First-principles data

| formula | space group | system | theory | net magnetic moment [μB/atom] |
|---|---|---|---|---|
| zirconium iron boride (ZrFe2B4) | #71 | - | r2SCAN | 0.44 |
| Cr-Rh-Pt compound Cr2RhPt | #65 | fixed V2RhPt cell | r2SCAN | 1.41 |